{"formula": "CsF₆Ga₂", "sg": "Fd3̄m", "xc": "r2SCAN", "calculated density [g/cm3]": 4.40, "cohesive energy (E_coh) [eV/atom]": 4.02, "N(E_F) [per eV per atom]": 0.029}
{"formula": "Li10Au3Ge3Te2", "sg": "R3m", "case": "wavelength: 633, thickness: 10", "xc": "r2SCAN", "b* color value (+ yellow, − blue)": 3, "CIELAB chroma": 4, "solar absorptivity of a planar surface [%]": 55, "visible light transmission (VLT) at 10 nm film thickness [%]": 57, "width of the energy window where the principal components of Re ε differ in sign [eV]": 0.78, "variation of reflectance R with polarisation at 633 nm [points]": 17}